First-principles data

* monoclinic HfO₂ (P2₁/c), titanium substitutional on hafnium (TiHf), charge -2, spin 1, about C1 symmetry, nucleus: Hf with 7 O at 1.97 to 2.29 Å, 3.92 Å from the atom with the most spin: PBEsol on HSE06 geometries (remark: hardly checked against measurements for such a metal; the isotropic part lacks core polarization) ¹⁷⁷Hf isotropic hyperfine parameter a_iso 3.05 MHz, b(¹⁷⁷Hf) in A∥ = a + 2b -0.24 MHz